| Formula | Case | Functional | Principal ¹³C hyperfine coupling constant of smallest magnitude [MHz] | Principal ¹³C hyperfine coupling constant of intermediate magnitude [MHz] | ¹³C hyperfine tensor eigenvalue with the largest absolute value [MHz] | Core polarisation term of the ¹³C isotropic HFCC [MHz] |
|---|---|---|---|---|---|---|
| 4H-SiC | (Cl_C + V_Si) complex, 4H polytype, charge 0, spin 1/2, on the hexagonal site of C and the quasi-cubic site of Si, about C1 symmetry, nucleus: C with 4 Si at 1.87 to 1.90 Å, 2.93 Å from the atom with the most spin | DFT-HSE06 | 11.7 | 11.9 | 21.5 | -3.06 |
| cubic diamond (C) | (As_C + V_C) complex, charge 0, spin 1/2, about C2h symmetry, nucleus: C with 4 C at 1.52 to 1.55 Å, 2.44 Å from the atom with the most spin, mean of 4 alike | DFT-HSE06 | 5.33 | 5.46 | 12.0 | -2.27 |